Computed values

| formula | case | theory | remark | C_Q (e²qQ/h) of ¹⁷O [MHz] |
|---|---|---|---|---|
| amorphous InGaZnO4 generated with a cooling rate of 3 K/ps | O atom (bonded to 1 In, 1 Ga and 2 Zn; 2.25 Å from the defect) at interstitial H (charge -1; as H on metal; nearest metals Zn at 1.6 Å, Ga at 2.0 Å, Zn at 2.2 Å, Zn at 2.8 Å and Ga at 2.9 Å) | LAK on r2SCAN geometries | such values missed their lab check; a learned potential made the glass; usually not the lowest form at this charge; the sign means little, as η is near 1 | -1.46 |